First-principles data

Within r2SCAN+rVV10, TiNi12In2Ga13 (F-43m) is found to have a theoretical density of 8.28 g/cm³, a ΔE vs. competing phases of 63 meV/atom, a cohesive energy of 4.24 eV/atom and an electronic density of states at the Fermi level N(EF) of 0.52 per eV per atom.
Within r2SCAN+rVV10, orthorhombic ZnReO₃F₃(1 0 0) surface (#31) is found to have an E_vac − E_VBM (semilocal DFT) of 8.82 eV and a depth of the conduction band minimum below the vacuum level in semilocal DFT of 5.25 eV.
Within r2SCAN+rVV10, Zr5TlB8Bi (P-6m2) is found to have a cell volume per atom of 13 Å3/atom.
The (0 1 0) facet of monoclinic VO(AsO₄) (vanadyl arsenate) (#14) was studied in r2SCAN+rVV10, where its surface energy σ equals 0.6 J m-2.
orthorhombic MnTi₆SnO₁₆ (#35) was studied in r2SCAN+U, where its shear modulus G equals 117 GPa and its elastic modulus equals 300 GPa.
tetragonal BaSr₃Ti₄O₁₂ (#107) was studied in hybrid DFT (HSE06), where its theoretical density equals 5.38 g/cm³ and its ΔE vs. competing phases equals 5 meV/atom.
Within hybrid DFT (HSE06), triclinic CaMgZn₂(NH₂)₃F₅ (#1) is found to have a calculated Eg (direct) of 4.90 eV, a theoretical density of 2.12 g/cm³ and a ΔE vs. competing phases of 117 meV/atom.
trigonal Mg₂Ga₂Se₅ (#164) was studied in r2SCAN+rVV10, where its formation enthalpy equals -1.0 eV/atom.
orthorhombic Pd₃SbS₅ (#19) was studied in DFT (r2SCAN), where its formation enthalpy equals -0.3 eV/atom.
Within DFT (PBEsol), orthorhombic La₂Cu₃O₆(0 1 0) surface (#65) is found to have an E_vac − EF of 5.6 eV.
orthorhombic Li₂AgAs (#63) was studied in r2SCAN+rVV10, where its formation enthalpy equals -0.5 eV/atom.
Within DFT (r2SCAN), trigonal Sc₆Sn₂O (#164) is found to have a shear modulus G of 49 GPa and an elastic modulus of 124 GPa.
Within r2SCAN+rVV10, monoclinic Li₈Zn₄Al₂VSbS₁₆ (#3) is found to have a total magnetic moment per atom of 0.0 μB/atom.
tetragonal TiMoTe(0 0 1) surface (#139) was studied in DFT (r2SCAN), where its E_vac − EF equals 2.7 eV.
Sn4B2O11 (Pnc2) was studied in DFT (r2SCAN), where its calculated band gap equals 1.9 eV.
tetragonal Nb₅Si₂S₄(0 0 1) surface (#140) was studied in DFT (r2SCAN), where its E_vac − EF equals 5.3 eV.